Relaxed structures from a DFT study of Si3Ge (P-4m2) with Tl on 4.17% of the Si sites (1.5×10²¹ cm⁻³); ordered alloy, periodic array of neutral dopants, site beside 2 Si and 2 Ge, at the undoped r2SCAN lattice

They can include metastable forms, forms that only their symmetry keeps from distorting, and reference structures, such as a clean host or a free molecule. Many lattices were held, and may come from another functional.

A doped cell (Ge8TlSi23), relaxed in r2SCAN on the undoped crystal's lattice:
{"group": "I-42m", "cell": {"a": 10.99, "c": 10.985}, "sites": [["Ge", "16j", 0.0006, 0.2523, 0.7522], ["Si", "2a", 0, 0, 0], ["Si", "4c", 0, 0.5, 0], ["Si", "8i", 0.1232, 0.1232, 0.1226], ["Si", "8i", 0.1343, 0.1343, 0.6306], ["Si", "8i", 0.2473, 0.2473, 0.0007], ["Si", "16j", 0.1234, 0.3749, 0.3793], ["Tl", "2b", 0, 0, 0.5]]}

A doped cell (Ge8TlSi23), relaxed in r2SCAN on the undoped crystal's lattice:
{"group": "Fmm2", "cell": {"a": 15.542, "b": 15.542, "c": 10.985}, "sites": [["Ge", "8d", 0.1232, 0, 0.3757], ["Ge", "8d", 0.1334, 0, 0.8842], ["Ge", "16e", 0.1258, 0.2488, 0.8731], ["Si", "4a", 0, 0, 0.247], ["Si", "8b", 0.25, 0.25, 0.247], ["Si", "8c", 0, 0.1233, 0.1248], ["Si", "8c", 0, 0.1353, 0.6154], ["Si", "8c", 0, 0.2472, 0.2467], ["Si", "8d", 0.248, 0, 0.2486], ["Si", "16e", 0.1258, 0.1268, 0.5003], ["Si", "16e", 0.1265, 0.1258, 0.005], ["Si", "16e", 0.249, 0.1255, 0.6266], ["Tl", "4a", 0, 0, 0.7437]]}
